{"compound": "tantalum nickel boride (Ta3NiB7)", "space_group": "Cmcm, #63", "method": "DFT (r2SCAN)", "Ta 5d PDOS per atom integrated over occupied states": 3.9, "barycentre of the filled part of the Ta 5d band referenced to the Fermi energy [eV]": -4.69, "Ni 3d PDOS per atom integrated over occupied states": 8.7, "barycentre of the filled part of the Ni 3d band referenced to the Fermi energy [eV]": -3.44, "B 2p PDOS per atom integrated over occupied states": 2.6, "barycentre of the filled part of the B 2p band referenced to the Fermi energy [eV]": -6.42}
{"compound": "intermetallic Hf3CoPd2Zn3", "space_group": "P-62m, #189", "method": "DFT (r2SCAN)", "Hf 5d PDOS per atom integrated over occupied states": 3.3, "barycentre of the filled part of the Hf 5d band referenced to the Fermi energy [eV]": -2.87, "Co 3d PDOS per atom integrated over occupied states": 7.9, "barycentre of the filled part of the Co 3d band referenced to the Fermi energy [eV]": -2.66, "Pd 4d PDOS per atom integrated over occupied states": 9.3, "barycentre of the filled part of the Pd 4d band referenced to the Fermi energy [eV]": -3.96}